Computed values

r²SCAN predicts that intermetallic LaZrIr2Zn (I-4m2) has an Ir 5d orbital occupancy per atom of 8.1, an occupied Ir 5d band center relative to the Fermi level of -2.72 eV, a Zn 3d orbital occupancy per atom of 9.9 and an occupied Zn 3d band center relative to the Fermi level of -7.12 eV.
r²SCAN gives Ta2Cr4Ge3C3 (C2/c) a Ge 4p orbital occupancy per atom of 2.8, an occupied Ge 4p band center relative to the Fermi level of -3.97 eV, a C 2p orbital occupancy per atom of 3.3 and an occupied C 2p band center relative to the Fermi level of -4.92 eV.
r²SCAN gives the yttrium rhodium silicide Y3RhSi3 (Pnma) an Y 4d orbital occupancy per atom of 2.1, an occupied Y 4d band center relative to the Fermi level of -2.31 eV, a Rh 4d orbital occupancy per atom of 8.4, an occupied Rh 4d band center relative to the Fermi level of -2.62 eV, a Si 3p orbital occupancy per atom of 2.9 and an occupied Si 3p band center relative to the Fermi level of -2.86 eV.
r²SCAN gives intermetallic Hf3Cu2Zn9 (Immm) a Hf 5d orbital occupancy per atom of 3.7, an occupied Hf 5d band center relative to the Fermi level of -2.12 eV, a Cu 3d orbital occupancy per atom of 9.8, an occupied Cu 3d band center relative to the Fermi level of -3.41 eV, a Zn 3d orbital occupancy per atom of 9.9 and an occupied Zn 3d band center relative to the Fermi level of -7.52 eV.